Relaxed structures from a DFT study of the reaction La-O-H* + AlMe3 → La-O-AlMe2* + CH4 (next cycle's ligand exchange; following O-H* + LaCp3 → O-La(C5H5)2* + CpH and then O-La(C5H5)2* + H2O → O-La(C5H5)(OH)* + CpH and then O-La(C5H5)(OH)* + H2O → O-La(OH)2* + CpH; the grafted La is bonded to two O and two OH of the surface) on α-cristobalite SiO2(101) with 4.9 single silanols per nm²

They can include metastable forms, forms that only their symmetry keeps from distorting, and reference structures, such as a clean host or a free molecule. Many lattices were held, and may come from another functional. Learned potentials proposed many of the starting structures, and made any amorphous part.

A slab (1 Al, 3 C, 26 H, 1 La, 66 O and 32 Si atoms), relaxed in r2SCAN+rVV10 with the first 40 atoms held:
129
Lattice="12.8567 0 0 -2.0524 12.6918 0 0 0 27.5" pbc="T T F"
H 7.08 2.814 6
H 3.353 5.987 6
H -0.375 9.16 6
H 8.755 12.333 6
H 1.73 0.184 6.474
H 10.859 3.357 6.474
H 7.132 6.53 6.474
H 3.405 9.703 6.474
O 5.86 1.102 7.332
O 2.133 4.275 7.332
O 11.262 7.448 7.332
O 7.535 10.621 7.332
Si 6.589 2.542 7.355
Si 2.862 5.715 7.355
Si -0.866 8.888 7.355
Si 8.264 12.061 7.355
Si 2.254 0.294 7.843
O 9.266 0.518 7.774
Si 11.383 3.467 7.843
O 5.539 3.691 7.774
Si 7.656 6.64 7.843
O 1.812 6.864 7.774
Si 3.929 9.813 7.843
O 10.942 10.037 7.774
O 0 2.816 7.898
O 9.129 5.989 7.898
O 5.402 9.162 7.898
O 1.675 12.335 7.898
Si 5.232 0.017 8.345
O 2.383 1.84 8.29
Si 1.505 3.19 8.345
O 11.512 5.013 8.29
Si 10.634 6.363 8.345
O 7.785 8.186 8.29
Si 6.907 9.536 8.345
O 4.058 11.358 8.29
O 7.806 2.577 8.414
O 4.078 5.75 8.414
O 0.351 8.923 8.414
O 9.48 12.096 8.414
Si 9.109 1.724 8.849
Si 5.378 4.894 8.844
Si 1.648 8.065 8.849
O 10.409 2.677 8.865
O 6.679 5.85 8.864
O 2.954 9.02 8.867
Si 10.78 11.238 8.852
O -0.771 12.19 8.866
O 5.287 0.626 9.841
O 1.538 3.825 9.827
O 10.653 6.968 9.84
O 6.903 10.148 9.846
O 5.179 4.296 10.325
O 1.416 7.492 10.335
O 10.571 10.66 10.343
O 8.927 1.169 10.356
O 0.07 2.139 11.195
Si 4.568 0.407 11.261
Si 0.862 3.555 11.264
O 9.137 5.36 11.283
Si 10.003 6.737 11.297
O 5.456 8.516 11.326
Si 6.292 9.897 11.318
O 1.757 11.669 11.259
O 3.573 1.626 11.561
O -0.163 4.755 11.6
O 9.019 7.974 11.622
O 5.266 11.107 11.685
Si 9.418 1.388 11.884
Si 5.632 4.5 11.86
Si 1.925 7.66 11.861
Si 11.071 10.863 11.871
O 3.393 7.008 12.008
O 10.875 0.755 12.134
O 7.094 3.828 12.105
O -0.319 10.209 12.062
O 5.79 6.061 12.24
O -1.642 12.429 12.24
O 9.5 2.944 12.311
O 2.065 9.225 12.268
Si 1.218 10.594 12.346
O 5.718 0.403 12.438
Si 12.433 1.115 12.356
O 1.988 3.528 12.418
Si 8.625 4.303 12.393
O 11.16 6.699 12.419
Si 4.913 7.412 12.38
O 7.46 9.916 12.428
O 8.344 0.608 12.811
Si 3.328 2.692 12.791
O 4.572 3.744 12.796
Si -0.356 5.858 12.78
O 0.883 6.903 12.824
Si 8.798 9.069 12.8
O 10.032 10.118 12.848
Si 5.054 12.286 12.752
O -0.207 1.809 13.814
H 6.635 2.545 13.755
O 8.789 5.053 13.822
O 1.465 11.339 13.778
O 5.055 8.058 13.864
H 0.701 1.813 14.151
O 3.196 1.905 14.165
O -0.487 5.155 14.226
O 8.613 8.357 14.236
H -0.587 4.196 14.256
H 8.745 7.402 14.284
O 4.741 11.713 14.264
H 4.929 10.786 14.455
O 6.446 2.218 14.642
H 5.208 7.429 14.586
H 8.756 4.554 14.652
H 1.38 10.95 14.68
H 6.314 5.645 14.907
La 4.747 0.577 15.148
H 4.669 5.061 15.248
C 5.688 5.126 15.646
H 9.107 2.994 15.932
Al 6.507 3.361 16.059
O 1.907 11.573 16.336
H 5.664 5.754 16.547
C 8.412 3.499 16.621
H 8.778 4.525 16.768
H 1.699 11.044 17.109
H 4.26 2.291 17.225
C 5.357 2.285 17.358
H 8.575 2.999 17.584
H 5.649 1.266 17.669
H 5.49 2.865 18.281

A slab (1 Al, 3 C, 26 H, 1 La, 66 O and 32 Si atoms), relaxed in r2SCAN+rVV10 with the first 40 atoms held:
129
Lattice="12.8567 0 0 -2.0524 12.6918 0 0 0 27.5" pbc="T T F"
H 7.08 2.814 6
H 3.353 5.987 6
H -0.375 9.16 6
H 8.755 12.333 6
H 1.73 0.184 6.474
H 10.859 3.357 6.474
H 7.132 6.53 6.474
H 3.405 9.703 6.474
O 5.86 1.102 7.332
O 2.133 4.275 7.332
O 11.262 7.448 7.332
O 7.535 10.621 7.332
Si 6.589 2.542 7.355
Si 2.862 5.715 7.355
Si -0.866 8.888 7.355
Si 8.264 12.061 7.355
Si 2.254 0.294 7.843
O 9.266 0.518 7.774
Si 11.383 3.467 7.843
O 5.539 3.691 7.774
Si 7.656 6.64 7.843
O 1.812 6.864 7.774
Si 3.929 9.813 7.843
O 10.942 10.037 7.774
O 0 2.816 7.898
O 9.129 5.989 7.898
O 5.402 9.162 7.898
O 1.675 12.335 7.898
Si 5.232 0.017 8.345
O 2.383 1.84 8.29
Si 1.505 3.19 8.345
O 11.512 5.013 8.29
Si 10.634 6.363 8.345
O 7.785 8.186 8.29
Si 6.907 9.536 8.345
O 4.058 11.358 8.29
O 7.806 2.577 8.414
O 4.078 5.75 8.414
O 0.351 8.923 8.414
O 9.48 12.096 8.414
Si 9.108 1.724 8.848
Si 5.377 4.894 8.845
Si 1.648 8.065 8.849
O 10.409 2.677 8.865
O 6.679 5.85 8.865
O 2.953 9.02 8.866
Si 10.78 11.238 8.852
O -0.771 12.19 8.865
O 5.289 0.627 9.84
O 1.538 3.825 9.827
O 10.65 6.965 9.842
O 6.903 10.149 9.846
O 5.18 4.298 10.327
O 1.418 7.491 10.336
O 10.574 10.662 10.345
O 8.924 1.163 10.352
O 0.068 2.14 11.196
Si 4.568 0.408 11.26
Si 0.861 3.556 11.265
O 9.137 5.361 11.295
Si 10.003 6.737 11.302
O 5.465 8.511 11.329
Si 6.293 9.897 11.317
O 1.759 11.669 11.257
O 3.574 1.628 11.556
O -0.163 4.757 11.6
O 9.022 7.976 11.628
O 5.26 11.102 11.686
Si 9.418 1.381 11.879
Si 5.633 4.498 11.863
Si 1.928 7.661 11.861
Si 11.077 10.866 11.872
O 3.395 7.009 12.01
O 10.875 0.748 12.127
O 7.093 3.821 12.109
O -0.314 10.211 12.065
O 5.79 6.057 12.247
O -1.639 12.432 12.243
O 9.501 2.938 12.299
O 2.068 9.226 12.268
O 5.718 0.407 12.439
Si 12.43 1.114 12.356
O 1.987 3.527 12.418
Si 8.624 4.294 12.394
O 11.161 6.698 12.425
Si 4.916 7.41 12.382
O 7.462 9.923 12.427
Si 1.223 10.596 12.351
O 8.344 0.604 12.809
Si 3.327 2.69 12.788
O 4.573 3.74 12.8
Si -0.352 5.859 12.781
O 0.885 6.904 12.825
Si 8.8 9.077 12.801
O 10.036 10.122 12.848
Si 5.052 12.284 12.75
O -0.223 1.811 13.815
H 6.635 2.567 13.8
O 8.79 5.028 13.833
O 1.47 11.342 13.777
O 5.055 8.058 13.866
H 0.682 1.813 14.159
O 3.197 1.901 14.161
O -0.473 5.153 14.227
O 8.6 8.373 14.239
H -0.593 4.197 14.253
H 8.785 7.43 14.31
O 4.743 11.714 14.263
H 4.909 10.781 14.449
H 5.205 7.432 14.589
O 6.469 2.222 14.685
H 8.674 4.529 14.654
H 1.416 10.967 14.696
H 6.362 5.647 14.946
La 4.75 0.578 15.142
H 4.704 5.075 15.225
C 5.707 5.133 15.663
Al 6.462 3.348 16.121
O 1.924 11.529 16.294
H 9.031 4.091 16.45
H 5.65 5.764 16.56
H 8.763 2.414 16.878
C 8.291 3.405 16.888
H 4.121 2.318 17.134
H 1.741 10.984 17.06
C 5.205 2.297 17.346
H 5.457 1.284 17.705
H 8.238 3.713 17.94
H 5.285 2.901 18.259

A slab (1 Al, 3 C, 26 H, 1 La, 66 O and 32 Si atoms), relaxed in r2SCAN+rVV10 with the first 40 atoms held:
129
Lattice="12.8567 0 0 -2.0524 12.6918 0 0 0 27.5" pbc="T T F"
H 7.08 2.814 6
H 3.353 5.987 6
H -0.375 9.16 6
H 8.755 12.333 6
H 1.73 0.184 6.474
H 10.859 3.357 6.474
H 7.132 6.53 6.474
H 3.405 9.703 6.474
O 5.86 1.102 7.332
O 2.133 4.275 7.332
O 11.262 7.448 7.332
O 7.535 10.621 7.332
Si 6.589 2.542 7.355
Si 2.862 5.715 7.355
Si -0.866 8.888 7.355
Si 8.264 12.061 7.355
Si 2.254 0.294 7.843
O 9.266 0.518 7.774
Si 11.383 3.467 7.843
O 5.539 3.691 7.774
Si 7.656 6.64 7.843
O 1.812 6.864 7.774
Si 3.929 9.813 7.843
O 10.942 10.037 7.774
O 0 2.816 7.898
O 9.129 5.989 7.898
O 5.402 9.162 7.898
O 1.675 12.335 7.898
Si 5.232 0.017 8.345
O 2.383 1.84 8.29
Si 1.505 3.19 8.345
O 11.512 5.013 8.29
Si 10.634 6.363 8.345
O 7.785 8.186 8.29
Si 6.907 9.536 8.345
O 4.058 11.358 8.29
O 7.806 2.577 8.414
O 4.078 5.75 8.414
O 0.351 8.923 8.414
O 9.48 12.096 8.414
Si 9.11 1.721 8.845
Si 5.378 4.891 8.848
Si 10.781 11.238 8.849
O 10.406 2.68 8.864
O 6.677 5.853 8.865
Si 1.65 8.065 8.854
O 2.955 9.021 8.868
O -0.771 12.191 8.866
O 5.289 0.635 9.837
O 1.531 3.841 9.819
O 10.629 7.012 9.824
O 6.884 10.151 9.845
O 8.954 1.12 10.339
O 5.191 4.273 10.321
O 10.575 10.653 10.337
O 1.441 7.502 10.353
O 0.028 2.21 11.217
Si 4.555 0.455 11.256
Si 0.844 3.611 11.257
O 9.119 5.445 11.29
Si 9.965 6.827 11.282
Si 6.268 9.966 11.324
O 1.758 11.71 11.277
O 5.417 8.598 11.406
O 3.553 1.68 11.515
O -0.16 4.836 11.57
O 8.99 8.07 11.618
O 5.281 11.218 11.661
Si 9.441 1.423 11.853
Si 5.65 4.503 11.856
Si 1.926 7.69 11.888
Si 11.087 10.899 11.854
O 9.558 3.001 12.141
O 7.12 3.875 12.116
O 3.389 7.045 12.093
O -0.311 10.241 12.065
O 10.878 0.778 12.186
O 5.787 6.082 12.169
O -1.623 12.474 12.17
O 2.058 9.257 12.283
O 5.7 0.488 12.442
Si 12.444 1.146 12.364
O 1.98 3.597 12.403
Si 8.651 4.325 12.363
O 11.141 6.804 12.389
Si 4.928 7.425 12.412
O 7.443 10.006 12.428
Si 1.222 10.634 12.368
Si -0.403 5.931 12.743
Si 5.046 12.387 12.736
O 8.324 0.735 12.816
Si 3.314 2.735 12.757
O 4.576 3.764 12.796
O 0.87 6.928 12.846
Si 8.791 9.173 12.798
O 10.043 10.189 12.853
O -0.123 1.785 13.833
O 1.456 11.378 13.794
O 8.797 4.862 13.886
O 5.182 7.964 13.927
H 0.802 1.748 14.124
O 3.146 1.928 14.115
O -0.753 5.195 14.149
H 9.688 5.043 14.217
O 4.722 11.82 14.244
H -0.354 4.335 14.325
O 8.675 8.508 14.264
H 7.926 7.929 14.436
H 7.302 2.33 14.514
H 5.189 7.266 14.606
H 5.133 11.011 14.565
H 1.448 11 14.713
H 6.414 5.543 14.989
O 6.535 2.214 15.081
H 4.677 5.144 15.105
La 4.714 0.658 15.165
C 5.619 5.196 15.664
O 1.964 11.56 16.29
Al 6.183 3.432 16.409
H 5.512 5.93 16.474
H 3.591 2.499 16.779
H 1.797 11.028 17.069
H 8.601 3.927 17.154
C 4.58 2.479 17.268
C 7.71 3.514 17.645
H 4.698 1.496 17.757
H 7.998 2.534 18.042
H 4.448 3.156 18.123
H 7.512 4.159 18.51

A slab (17 H, 1 La, 66 O and 32 Si atoms), relaxed in r2SCAN+rVV10 with the first 40 atoms held:
116
Lattice="12.8567 0 0 -2.0524 12.6918 0 0 0 27.5" pbc="T T F"
H 7.08 2.814 6
H 3.353 5.987 6
H -0.375 9.16 6
H 8.755 12.333 6
H 1.73 0.184 6.474
H 10.859 3.357 6.474
H 7.132 6.53 6.474
H 3.405 9.703 6.474
O 5.86 1.102 7.332
O 2.133 4.275 7.332
O 11.262 7.448 7.332
O 7.535 10.621 7.332
Si 6.589 2.542 7.355
Si 2.862 5.715 7.355
Si -0.866 8.888 7.355
Si 8.264 12.061 7.355
Si 2.254 0.294 7.843
O 9.266 0.518 7.774
Si 11.383 3.467 7.843
O 5.539 3.691 7.774
Si 7.656 6.64 7.843
O 1.812 6.864 7.774
Si 3.929 9.813 7.843
O 10.942 10.037 7.774
O 0 2.816 7.898
O 9.129 5.989 7.898
O 5.402 9.162 7.898
O 1.675 12.335 7.898
Si 5.232 0.017 8.345
O 2.383 1.84 8.29
Si 1.505 3.19 8.345
O 11.512 5.013 8.29
Si 10.634 6.363 8.345
O 7.785 8.186 8.29
Si 6.907 9.536 8.345
O 4.058 11.358 8.29
O 7.806 2.577 8.414
O 4.078 5.75 8.414
O 0.351 8.923 8.414
O 9.48 12.096 8.414
Si 9.11 1.722 8.85
Si 10.775 11.236 8.85
O 10.408 2.679 8.866
Si 5.379 4.894 8.853
O 6.68 5.851 8.864
Si 1.65 8.064 8.854
O 2.952 9.022 8.867
O -0.773 12.186 8.869
O 5.269 0.623 9.845
O 1.532 3.814 9.832
O 10.662 7.012 9.819
O 6.904 10.189 9.824
O 5.195 4.325 10.35
O 1.457 7.483 10.349
O 10.521 10.65 10.332
O 8.943 1.147 10.352
O 0.077 2.141 11.244
O 9.179 5.345 11.204
O 5.441 8.523 11.23
Si 4.538 0.433 11.268
Si 0.87 3.558 11.28
Si 9.977 6.754 11.251
Si 6.241 9.927 11.266
O 1.707 11.704 11.269
O 3.572 1.678 11.561
O -0.162 4.767 11.595
O 8.954 7.961 11.579
O 5.218 11.133 11.639
Si 9.412 1.385 11.885
Si 5.65 4.542 11.89
Si 1.914 7.692 11.889
Si 11.028 10.832 11.858
O -0.365 10.176 12.014
O 7.127 3.931 12.143
O 3.389 7.093 12.146
O 10.867 0.763 12.187
O -1.683 12.392 12.243
O 9.513 2.949 12.259
O 5.781 6.114 12.256
O 2.018 9.259 12.267
Si 1.152 10.62 12.35
O 5.692 0.433 12.447
Si 12.435 1.1 12.39
O 2 3.575 12.431
Si 8.671 4.323 12.363
O 11.128 6.754 12.386
Si 4.934 7.48 12.376
O 7.402 9.944 12.39
Si -0.402 5.891 12.737
Si 8.719 9.066 12.741
Si 5.019 12.298 12.729
O 8.315 0.619 12.806
Si 3.344 2.729 12.813
O 4.598 3.775 12.83
O 0.862 6.898 12.829
O 9.99 10.062 12.836
O 8.913 5.032 13.814
O 5.16 8.185 13.831
O 1.325 11.342 13.776
O -0.143 1.755 13.855
O 8.364 8.324 14.146
H 0.78 1.716 14.154
O 3.203 1.945 14.18
H 9.821 4.978 14.151
O -0.76 5.178 14.158
H 6.066 8.14 14.172
O 4.714 11.692 14.227
H -0.337 4.333 14.349
H 8.693 7.423 14.263
H 4.887 10.756 14.391
H 1.198 11.038 14.743
La 4.673 0.489 15.228
O 1.522 11.461 16.212
O 5.946 1.602 16.523
H 1.286 10.945 16.984
H 6.538 2.124 17.064

A slab (1 Al, 2 C, 22 H, 1 La, 66 O and 32 Si atoms), relaxed in r2SCAN+rVV10 with the first 40 atoms held:
124
Lattice="12.8567 0 0 -2.0524 12.6918 0 0 0 27.5" pbc="T T F"
H 7.08 2.814 6
H 3.353 5.987 6
H -0.375 9.16 6
H 8.755 12.333 6
H 1.73 0.184 6.474
H 10.859 3.357 6.474
H 7.132 6.53 6.474
H 3.405 9.703 6.474
O 5.86 1.102 7.332
O 2.133 4.275 7.332
O 11.262 7.448 7.332
O 7.535 10.621 7.332
Si 6.589 2.542 7.355
Si 2.862 5.715 7.355
Si -0.866 8.888 7.355
Si 8.264 12.061 7.355
Si 2.254 0.294 7.843
O 9.266 0.518 7.774
Si 11.383 3.467 7.843
O 5.539 3.691 7.774
Si 7.656 6.64 7.843
O 1.812 6.864 7.774
Si 3.929 9.813 7.843
O 10.942 10.037 7.774
O 0 2.816 7.898
O 9.129 5.989 7.898
O 5.402 9.162 7.898
O 1.675 12.335 7.898
Si 5.232 0.017 8.345
O 2.383 1.84 8.29
Si 1.505 3.19 8.345
O 11.512 5.013 8.29
Si 10.634 6.363 8.345
O 7.785 8.186 8.29
Si 6.907 9.536 8.345
O 4.058 11.358 8.29
O 7.806 2.577 8.414
O 4.078 5.75 8.414
O 0.351 8.923 8.414
O 9.48 12.096 8.414
Si 9.11 1.72 8.842
Si 5.375 4.894 8.844
Si 10.783 11.239 8.849
O 10.402 2.686 8.865
O 6.684 5.844 8.867
Si 1.649 8.066 8.855
O 2.956 9.017 8.866
O -0.774 12.196 8.863
O 5.285 0.653 9.829
O 1.538 3.855 9.812
O 6.924 10.173 9.833
O 10.59 6.919 9.865
O 8.966 1.096 10.325
O 5.15 4.306 10.324
O 10.62 10.644 10.341
O 1.422 7.522 10.357
O 0.034 2.236 11.205
Si 4.591 0.452 11.268
Si 0.861 3.629 11.255
O 5.508 8.535 11.307
Si 6.304 9.937 11.301
O 1.809 11.701 11.276
Si 10.012 6.829 11.367
O 3.593 1.671 11.572
O -0.137 4.86 11.577
O 9.163 5.468 11.615
O 9.056 8.097 11.642
O 5.265 11.139 11.65
Si 9.477 1.356 11.837
Si 5.633 4.511 11.85
Si -1.702 10.917 11.847
Si 1.973 7.702 11.873
O 7.095 3.827 12.022
O 3.44 7.045 11.982
O 10.933 0.747 12.143
O 9.565 2.943 12.128
O -0.253 10.256 12.099
O -1.55 12.498 12.125
O 5.824 6.073 12.225
Si 12.489 1.147 12.341
O 2.111 9.258 12.298
O 5.781 0.485 12.412
O 1.993 3.599 12.401
Si 8.601 4.196 12.416
O 11.242 6.883 12.413
Si 4.961 7.434 12.364
O 7.47 10 12.417
Si 1.288 10.649 12.408
Si 5.094 12.324 12.721
O 8.4 0.628 12.795
Si 3.321 2.744 12.796
O 4.578 3.787 12.815
Si -0.333 5.955 12.758
Si 8.834 9.217 12.798
O 0.966 6.913 12.865
O 10.087 10.239 12.854
O -0.093 1.767 13.819
O 5.101 8.091 13.84
O 1.549 11.414 13.799
H 0.827 1.722 14.127
O 8.574 4.426 14.066
O 3.173 1.99 14.177
O -0.7 5.222 14.162
O 4.821 11.776 14.241
O 8.627 8.537 14.254
H -0.253 4.392 14.363
H 4.784 10.827 14.41
H 9.429 4.598 14.489
H 5.355 7.488 14.557
H 9.387 8.509 14.839
H 1.644 11.179 14.777
H 5.314 5.377 14.881
La 4.996 0.865 15.082
O 6.499 2.38 15.325
H 6.76 6.359 15.292
Al 7.293 3.882 15.635
C 6.146 5.496 15.585
O 2.202 11.718 16.22
H 5.714 5.716 16.568
H 9.507 3.07 16.714
C 8.779 3.863 16.923
H 9.336 4.809 16.97
H 2.137 11.15 16.989
H 8.419 3.68 17.942

A slab (1 Al, 2 C, 22 H, 1 La, 66 O and 32 Si atoms), relaxed in r2SCAN+rVV10 with the first 40 atoms held:
124
Lattice="12.8567 0 0 -2.0524 12.6918 0 0 0 27.5" pbc="T T F"
H 7.08 2.814 6
H 3.353 5.987 6
H -0.375 9.16 6
H 8.755 12.333 6
H 1.73 0.184 6.474
H 10.859 3.357 6.474
H 7.132 6.53 6.474
H 3.405 9.703 6.474
O 5.86 1.102 7.332
O 2.133 4.275 7.332
O 11.262 7.448 7.332
O 7.535 10.621 7.332
Si 6.589 2.542 7.355
Si 2.862 5.715 7.355
Si -0.866 8.888 7.355
Si 8.264 12.061 7.355
Si 2.254 0.294 7.843
O 9.266 0.518 7.774
Si 11.383 3.467 7.843
O 5.539 3.691 7.774
Si 7.656 6.64 7.843
O 1.812 6.864 7.774
Si 3.929 9.813 7.843
O 10.942 10.037 7.774
O 0 2.816 7.898
O 9.129 5.989 7.898
O 5.402 9.162 7.898
O 1.675 12.335 7.898
Si 5.232 0.017 8.345
O 2.383 1.84 8.29
Si 1.505 3.19 8.345
O 11.512 5.013 8.29
Si 10.634 6.363 8.345
O 7.785 8.186 8.29
Si 6.907 9.536 8.345
O 4.058 11.358 8.29
O 7.806 2.577 8.414
O 4.078 5.75 8.414
O 0.351 8.923 8.414
O 9.48 12.096 8.414
Si 9.109 1.721 8.847
Si 5.37 4.896 8.84
O 10.403 2.685 8.867
O 6.685 5.838 8.869
Si 1.653 8.065 8.856
O 2.957 9.021 8.866
Si 10.782 11.238 8.855
O -0.773 12.193 8.864
O 5.292 0.642 9.832
O 1.537 3.85 9.815
O 6.926 10.179 9.829
O 10.62 6.91 9.866
O 8.955 1.129 10.342
O 5.073 4.336 10.316
O 1.467 7.504 10.357
O 10.608 10.653 10.353
O 0.103 2.17 11.205
O 5.598 8.422 11.247
O 1.804 11.662 11.249
Si 4.6 0.406 11.267
Si 0.897 3.584 11.27
Si 6.309 9.872 11.284
Si 10.054 6.763 11.368
O 3.606 1.621 11.589
O -0.128 4.782 11.63
O 9.201 5.396 11.567
O 9.069 8.012 11.651
O 5.225 11.019 11.672
O 7.113 3.771 11.804
Si 5.645 4.46 11.815
Si 9.463 1.311 11.868
Si 2.002 7.685 11.879
Si -1.705 10.878 11.867
O 3.479 7.047 12.036
O 10.941 0.732 12.114
O -0.251 10.218 12.085
O -1.567 12.447 12.21
O 9.508 2.872 12.294
O 5.867 6.005 12.275
O 2.128 9.242 12.295
O 5.791 0.408 12.408
Si 12.493 1.12 12.353
O 2.051 3.572 12.393
Si 8.562 4.162 12.371
O 11.267 6.806 12.428
Si 5.018 7.385 12.359
O 7.479 9.937 12.398
Si 1.289 10.625 12.399
Si 5.085 12.226 12.731
O 8.423 0.486 12.785
Si 3.361 2.704 12.807
O 4.648 3.713 12.818
Si -0.288 5.9 12.798
Si 8.837 9.147 12.78
O 0.987 6.895 12.851
O 10.095 10.152 12.865
O -0.141 1.792 13.816
O 5.147 8.066 13.833
O 1.542 11.387 13.787
O 8.398 4.496 13.993
H 0.764 1.765 14.165
O 3.214 1.962 14.194
O -0.514 5.219 14.244
O 8.548 8.436 14.221
H -0.529 4.257 14.309
H 8.164 5.398 14.25
H 6.013 8.069 14.256
O 4.824 11.688 14.256
H 4.536 10.777 14.386
H 1.705 11.145 14.777
H 9.246 8.444 14.88
La 5.012 0.808 15.088
H 10.019 1.919 15.16
O 6.641 2.174 15.227
Al 7.887 3.304 15.644
C 9.664 2.552 15.983
H 10.421 3.331 16.134
H 6.374 5.355 16.115
O 2.277 11.551 16.139
C 7.251 4.907 16.605
H 8.015 5.692 16.695
H 9.682 1.92 16.879
H 2.25 10.914 16.854
H 6.936 4.684 17.631

A slab (1 Al, 2 C, 22 H, 1 La, 66 O and 32 Si atoms), relaxed in r2SCAN+rVV10 with the first 40 atoms held:
124
Lattice="12.8567 0 0 -2.0524 12.6918 0 0 0 27.5" pbc="T T F"
H 7.08 2.814 6
H 3.353 5.987 6
H -0.375 9.16 6
H 8.755 12.333 6
H 1.73 0.184 6.474
H 10.859 3.357 6.474
H 7.132 6.53 6.474
H 3.405 9.703 6.474
O 5.86 1.102 7.332
O 2.133 4.275 7.332
O 11.262 7.448 7.332
O 7.535 10.621 7.332
Si 6.589 2.542 7.355
Si 2.862 5.715 7.355
Si -0.866 8.888 7.355
Si 8.264 12.061 7.355
Si 2.254 0.294 7.843
O 9.266 0.518 7.774
Si 11.383 3.467 7.843
O 5.539 3.691 7.774
Si 7.656 6.64 7.843
O 1.812 6.864 7.774
Si 3.929 9.813 7.843
O 10.942 10.037 7.774
O 0 2.816 7.898
O 9.129 5.989 7.898
O 5.402 9.162 7.898
O 1.675 12.335 7.898
Si 5.232 0.017 8.345
O 2.383 1.84 8.29
Si 1.505 3.19 8.345
O 11.512 5.013 8.29
Si 10.634 6.363 8.345
O 7.785 8.186 8.29
Si 6.907 9.536 8.345
O 4.058 11.358 8.29
O 7.806 2.577 8.414
O 4.078 5.75 8.414
O 0.351 8.923 8.414
O 9.48 12.096 8.414
Si 9.11 1.72 8.842
Si 5.374 4.894 8.841
O 10.403 2.686 8.866
O 6.682 5.845 8.869
Si 1.651 8.066 8.856
O 2.957 9.019 8.866
Si 10.783 11.238 8.854
O -0.773 12.195 8.863
O 5.284 0.656 9.828
O 1.541 3.851 9.814
O 6.909 10.182 9.827
O 10.586 6.928 9.86
O 8.963 1.106 10.328
O 5.145 4.295 10.315
O 10.618 10.651 10.349
O 1.452 7.516 10.362
O 0.047 2.225 11.211
Si 4.585 0.453 11.264
Si 0.865 3.624 11.258
O 5.528 8.55 11.348
Si 6.306 9.964 11.302
O 1.807 11.701 11.269
Si 10.014 6.837 11.366
O 3.585 1.67 11.572
O -0.133 4.854 11.576
O 9.162 5.474 11.603
O 9.055 8.102 11.646
O 5.251 11.152 11.653
Si 9.476 1.366 11.84
Si 5.639 4.496 11.836
Si 1.982 7.703 11.884
Si -1.706 10.909 11.862
O 7.101 3.814 12.004
O 3.456 7.058 12.039
O 10.929 0.751 12.14
O 9.569 2.951 12.142
O -0.25 10.258 12.098
O 5.838 6.059 12.202
O -1.561 12.489 12.154
Si 12.484 1.145 12.349
O 2.116 9.261 12.299
O 5.771 0.493 12.412
O 1.998 3.601 12.404
Si 8.601 4.205 12.407
O 11.25 6.881 12.399
Si 4.991 7.424 12.376
O 7.488 10.056 12.392
Si 1.29 10.653 12.408
Si 5.089 12.341 12.724
O 8.395 0.642 12.797
Si 3.325 2.745 12.796
O 4.588 3.783 12.812
Si -0.332 5.952 12.757
Si 8.824 9.225 12.8
O 0.971 6.908 12.865
O 10.097 10.213 12.868
O -0.117 1.781 13.824
O 1.566 11.414 13.795
O 5.221 8.034 13.872
O 8.551 4.463 14.053
H 0.795 1.724 14.151
O 3.187 1.995 14.18
O -0.699 5.212 14.156
H -0.296 4.353 14.329
O 8.619 8.555 14.259
O 4.845 11.802 14.252
H 4.595 10.883 14.404
H 9.391 4.704 14.475
H 7.706 8.357 14.494
H 5.238 7.376 14.587
H 1.703 11.175 14.777
H 5.368 5.349 14.883
La 5.004 0.873 15.083
O 6.527 2.363 15.307
H 6.73 6.346 15.503
Al 7.333 3.855 15.635
C 6.137 5.436 15.661
O 2.298 11.643 16.168
H 9.586 3.048 16.612
H 5.622 5.541 16.623
C 8.852 3.819 16.88
H 9.394 4.772 16.946
H 2.22 11.06 16.925
H 8.529 3.586 17.901
